formula  symmetry  case  functional  remark  result
SiCl$_{3}$CH$_{3}$(ads) on Ir(111)  -  -  optB88-vdW//rev-vdW-DF2  the same calculation in rev-vdW-DF2 missed its lab check on binding energies  Gibbs free energy change on adsorption (harmonic) at 200 °C and 10 Pa 0.58 eV; Gibbs free energy change on adsorption (harmonic) at 300 °C and 10 Pa 0.81 eV; Gibbs free energy change on adsorption (harmonic) at 400 °C and 10 Pa 1.05 eV
clean (110) facet of W  -  reaction Hf(NMe2)4 → Hf(NMe2)3* + NMe2* (Hf(NMe2)4 = tetrakis(dimethylamido)hafnium) at a full inhibitor layer of methanethiol (bound by MeSH → CH3S* + ½ H2; 8.1 per nm²), surface cell area 1.48 nm², p = 10 Pa  transition-state theory on optB88-vdW//r2SCAN+rVV10  not checked against measurements; from a constrained structure, not a true saddle; with estimated vibrations  log k (base 10, k in s⁻¹) for the surface reaction from the adsorbed state at 250 °C -42.7
zincblende GaAs  F-43m, #216  interstitial phosphorus atom, in the q = +1 charge state  DFT-PBEsol  from a small supercell, whose images affect the defect strongly  P self-force constant along the softest principal axis 6.6 eV/Å²; intermediate principal on-site spring constant k$_{mid}$ of phosphorus 12.1 eV/Å²; largest eigenvalue of the on-site force-constant matrix of P 12.2 eV/Å²
clean Ag(111) single-crystal surface  -  ordered monolayer of the carboxylic acid C19H38O2 (R-COOH → RCOO* + ½ H2, R = octadecyl)  r2SCAN+rVV10 on rev-vdW-DF2 geometries  this kind of calculation missed its lab check  packing density with the lowest energy per molecule among 3.97, 4.63 and 5.56 5.56 molecules/nm²